[PBEsol] tetragonal Zr2MoGe2 (P4/mbm): formation enthalpy = -0.75 eV per atom
[PET-MAD-S 1.6 (machine-learned potential)] HfSbS4 (C2/m), sheet, 1 layer (remark: doubtful: it includes the strain energy of another functional's geometry): formation enthalpy = -0.99 eV per atom
[r2SCAN] tetragonal Ba4CuZn (P4/mmm): formation enthalpy = -0.05 eV per atom
[optB86b-vdW] tetragonal Pt8CuAg (P4/m): formation enthalpy = -0.02 eV per atom
[SevenNet-0 (machine-learned potential)] orthorhombic Cu2CdSiO4 (Pmn21): formation enthalpy = -1.36 eV per atom
[MACE-MPA-0 (machine-learned potential)] SnGe2Si3C2 (Cm) (remark: doubtful: it relaxed to a cell whose proportions differ from the given one's by over 8%): formation enthalpy = 0.40 eV per atom
[MACE-MPA-0 (machine-learned potential)] ZrTeSe (Cm): formation enthalpy = -1.01 eV per atom
[r2SCAN] orthorhombic HfZr2N (Immm): formation enthalpy = -1.02 eV per atom
[r2SCAN+rVV10] rhombohedral InSbSeTe2 (R-3m), two-dimensional (2D) nanosheet, layer count 1 (remark: doubtful: it includes the strain energy of another functional's geometry): formation enthalpy = -0.27 eV per atom
[MACE-MPA-0 (machine-learned potential)] rhombohedral BaB2GeO6 (R-3): formation enthalpy = -2.52 eV per atom
[r2SCAN] orthorhombic ScGaAl (Pnma): formation enthalpy = -0.61 eV per atom
[HSE06+D3(BJ)] monoclinic NbSn2Se2S4 (C2/m): formation enthalpy = -0.66 eV per atom